Task: estimate the DFT-r2SCAN result for a recoiling Si atom in Si in Fd-3m (bonded to 4 Si, 144-atom cell at 0 K, kicked along [-0.6 1 -0.49], 18° from pointing at a bonded neighbour, on a line that passes 0.7 Å from the Si atom 2.2 Å ahead, one trajectory after a recoil of 14.3 eV) (remark: not checked against measurements).
Answer: excess potential energy ΔE_pot over the pristine lattice at the trajectory's highest-energy snapshot 11.73 eV

Q: What does DFT-r2SCAN give for a primary N recoil in Si3N4 (β-Si3N4 type, PKA site: off 3-fold axes, CN = 3 (Si), cell: 182 atoms, 0 K, PKA direction: [-0.03 -0.1 0.13 1], angle to a PKA→neighbor bond vector = 60°, impact parameter b = 0.3 Å for Si at 3.4 Å along the recoil direction, E_PKA = 56.3 eV, one trajectory) (remark: not checked against measurements)?
A: The excess potential energy ΔE_pot over the pristine lattice at the trajectory's highest-energy snapshot is 42.04 eV.